Calculated properties

* SnTe (space group Cmcm): r²SCAN+rVV10 calculated density 6.46 g cm⁻³, ΔE vs. competing phases 26 meV per atom, cohesion energy 3.24 eV atom⁻¹; vs expt.: SnTe (Fm-3m): cohesive energy 568 kJ/mol (heats of formation); SnTe (cubic, Fm-3m): density 6.5 g/cm³ (298 K)
* orthorhombic LiSrOF (space group Pnma): r²SCAN calculated density 4.13 g cm⁻³, ΔE vs. competing phases 62 meV per atom, cohesion energy 4.79 eV atom⁻¹
* rhombohedral intermetallic Na2MnPt3 (space group R-3m): r²SCAN calculated density 10.72 g cm⁻³, ΔE vs. competing phases 29 meV per atom, cohesion energy 4.20 eV atom⁻¹, density of states at the Fermi level 0.39 per eV per atom
* rhombohedral Ge24N31H (space group R3m): r²SCAN calculated density 6.47 g cm⁻³, ΔE vs. competing phases 162 meV per atom, cohesion energy 4.36 eV atom⁻¹
* Nb2MoC3 (space group P-3m1): r²SCAN calculated density 8.04 g cm⁻³, ΔE vs. competing phases 113 meV per atom, cohesion energy 7.26 eV atom⁻¹, density of states at the Fermi level 0.43 per eV per atom
* La4ZnO4TeSe2 (space group I-4m2): r²SCAN calculated density 6.25 g cm⁻³, ΔE vs. competing phases 5 meV per atom, cohesion energy 5.92 eV atom⁻¹
* trigonal bismuth manganese telluride Bi10MnTe7 (space group P-3m1): r²SCAN+U+rVV10 calculated density 8.26 g cm⁻³, density of states at the Fermi level 0.03 per eV per atom
* monoclinic Lu4Hf2Ta4SiC8 (space group P2/m): r²SCAN calculated density 11.78 g cm⁻³, cohesion energy 7.43 eV atom⁻¹, density of states at the Fermi level 0.37 per eV per atom
* monoclinic BiZn8InSn2O8 (space group Cm), NM calculation: r²SCAN+rVV10 calculated density 6.71 g cm⁻³, cohesion energy 3.65 eV atom⁻¹, density of states at the Fermi level 0.07 per eV per atom
* trigonal nickel copper carbide NiCu4C4 (space group P-3m1): r²SCAN calculated density 6.05 g cm⁻³, ΔE vs. competing phases 120 meV per atom, cohesion energy 5.51 eV atom⁻¹, density of states at the Fermi level 0.23 per eV per atom
* GaSbO4 (space group Pnc2): r²SCAN+rVV10 calculated density 6.73 g cm⁻³, ΔE vs. competing phases 20 meV per atom, cohesion energy 4.72 eV atom⁻¹; vs expt.: GaSbO4 (rutile, P42/mnm): density 6.54 g/cm³
* triclinic Mg5TeSe3S (space group P1): r²SCAN calculated density 3.21 g cm⁻³, ΔE vs. competing phases 23 meV per atom, cohesion energy 3.54 eV atom⁻¹